Sn2PdAg5 (space group Pmm2) by PET-OMAD-S (machine-learned potential) → softest optical mode frequency at q = 0 (negative if unstable) 56.95 1/cm
ordered Hf0.5Zr0.5O2 (space group P-4m2), biaxial ε∥ = +1%, (001) plane by DFT (PBE) → softest optical mode frequency at q = 0 (negative if unstable) -25.60 1/cm, average electronic part of the relative permittivity 5.274
wurtzite InAs (space group P63mc) by DFT (PBE) → softest optical mode frequency at q = 0 (negative if unstable) 39.54 1/cm
CuBr-IV (space group P4/nmm) by r²SCAN+rVV10 → softest optical mode frequency at q = 0 (negative if unstable) 36.67 1/cm
CdI2-type PtSe2, ε_biax = -2.25% in the (0001) plane, all other strains zero by PBE+D3(BJ) → softest optical mode frequency at q = 0 (negative if unstable) 166.3 1/cm
CuPt-ordered InP0.5As0.5, biaxial ε∥ = -2%, (0001) plane by DFT (PBE) → softest optical mode frequency at q = 0 (negative if unstable) 44.57 1/cm
Ga2Cu (space group P4/mmm) by DFT (PBE) → softest optical mode frequency at q = 0 (negative if unstable) 31.18 1/cm
cubic SrTiO3 (space group Pm-3m) by PET-OMat-S (machine-learned potential) → softest optical mode frequency at q = 0 (negative if unstable) -130.9 1/cm
Ag2AuSb (space group P3m1) by PET-OMat-S (machine-learned potential) → softest optical mode frequency at q = 0 (negative if unstable) 28.23 1/cm
fluorite-type LuH2 by r2SCAN meta-GGA → softest optical mode frequency at q = 0 (negative if unstable) 998.8 1/cm
cuprite (Cu2O), biaxial ε∥ = -0.75%, (001) plane by rigid-ion Morse (force field) → softest optical mode frequency at q = 0 (negative if unstable) -34.01 1/cm
Cs2PdF6 (space group Fm-3m) by DFT (PBEsol) → softest optical mode frequency at q = 0 (negative if unstable) 60.14 1/cm
Ag2SiF6 (space group Fm-3m) by PBEsol+D3 → softest optical mode frequency at q = 0 (negative if unstable) -62.36 1/cm
Cd3ZnSe4 (space group P-43m) by DFT (PBE) → softest optical mode frequency at q = 0 (negative if unstable) 42.39 1/cm
BaMgF2Br2 (space group Cm) by PET-MAD-S 1.6 (machine-learned potential) → softest optical mode frequency at q = 0 (negative if unstable) 45.25 1/cm
chalcopyrite CdSiAs2 (space group I-42d), +4.5% biaxial strain in the (001) plane by PBE+D3(BJ) → softest optical mode frequency at q = 0 (negative if unstable) 41.85 1/cm
SnSe2, sheet by optB88-vdW → softest optical mode frequency at q = 0 (negative if unstable) 104.9 1/cm
B6N5P (space group R3) by DFT (PBEsol) → softest optical mode frequency at q = 0 (negative if unstable) 371.2 1/cm, average electronic part of the relative permittivity 5.665, mean long-wavelength refractive index 2.380, birefringence (ne − no) 0.051
WNbTa2Se8 (space group P-1) by PET-MAD-S 1.6 (machine-learned potential) → softest optical mode frequency at q = 0 (negative if unstable) -111.3 1/cm
Nb2V2HfN5 (space group R3m) by PET-MAD-S 1.6 (machine-learned potential) → softest optical mode frequency at q = 0 (negative if unstable) 86.79 1/cm
Cd3PbSe2Te2 (space group R3m) by PET-OMat-S (machine-learned potential) → softest optical mode frequency at q = 0 (negative if unstable) -37.54 1/cm
Ge3C (space group Cm) by PET-OMat-S (machine-learned potential) → softest optical mode frequency at q = 0 (negative if unstable) 62.42 1/cm
Cd3S2Te (space group P3m1), biaxial ε∥ = -3%, (0001) plane by r2SCAN meta-GGA → softest optical mode frequency at q = 0 (negative if unstable) 24.95 1/cm
ordered W0.5Mo0.5SSe (space group P3m1), ε_biax = +2% in the (0001) plane, all other strains zero by GFN1-xTB (tight binding) → softest optical mode frequency at q = 0 (negative if unstable) 12.42 1/cm
ordered Sn0.5Ge0.5S (space group Pmn21), 8 GPa by rVV10 → softest optical mode frequency at q = 0 (negative if unstable) 50.14 1/cm
In3Sb3SeTe8 (space group Cm) by PET-OMat-S+D3(BJ) (machine-learned potential) → softest optical mode frequency at q = 0 (negative if unstable) 30.55 1/cm
Ti2SiGe (space group P-6m2) by r2SCAN meta-GGA → softest optical mode frequency at q = 0 (negative if unstable) 184.3 1/cm
GeSe, 2D sheet by DFT (PBEsol) → softest optical mode frequency at q = 0 (negative if unstable) 70.71 1/cm
Mg2CdSn5O8 (space group Pm) by MACE-MPA-0+D3(BJ) (machine-learned potential) → softest optical mode frequency at q = 0 (negative if unstable) 13.80 1/cm
Cd2PbTe3 (space group P3m1) by PET-OMat-S (machine-learned potential) → softest optical mode frequency at q = 0 (negative if unstable) 13.51 1/cm
Al3PSb2 (space group I-4m2) by RPBE → softest optical mode frequency at q = 0 (negative if unstable) 64.43 1/cm
Ga2PdLi (space group Fm-3m) by vdW-DF2 → softest optical mode frequency at q = 0 (negative if unstable) 108.9 1/cm